Computed values

(2×1)-reconstructed Si(100) carrying one F on every dimer atom, etch step (*O)(*Si)(*SiF)SiF + F(g) → (*O)(*Si)SiF2 + *SiF• (F• breaking the Si-Si dimer bond; O inserted in one of its back bonds), surface unit cell of 1.18 nm²; r2SCAN+rVV10; length of the new Si-F bond in the product: 1.58 Å
bare α-quartz SiO2(0001), closed by siloxane bridges, etch step (*O)2SiF2 + HF(g) + NH3(g) → (*O)SiF3 + *OH + NH3(g) (HF breaking the Si-O back bond, with NH3 as the proton's relay; once the site has reacted with 2 HF), 1.44 nm² cell; r2SCAN+rVV10; length of the new Si-F bond in the product: 1.56 Å; length of the new O-H bond in the product: 0.97 Å